First-principles data

The Mg_Ga–Fe_Ga pair in hexagonal gallium mononitride (charge -1, spin 5/2, about Cs symmetry, nucleus: Ga with 4 N at 1.94 to 1.95 Å, 3.18 Å from the atom with the most spin) was studied in PBEsol on HSE06 geometries, where its nuclear quadrupole coupling constant (NQCC) of gallium-69 equals -1.43 MHz and its atomic spin population (Voronoi partitioning) equals 0.013 electrons.

Within DD-PBE0 on HSE06 geometries, the V_O–Zn_Ga pair in monoclinic gallia (charge 0, spin 1/2, on the O site with 3 Ga at a mean 1.91 Å and the Ga site with 6 O at a mean 2.00 Å, about C1 symmetry, nucleus: Ga with 5 O at 1.91 to 1.98 Å, 3.51 Å from the atom with the most spin) (remark: this charge is never the stable one) is found to have a nuclear quadrupole coupling constant (NQCC) of gallium-69 of 31.5 MHz and an atomic spin population (Voronoi partitioning) of 0.065 electrons.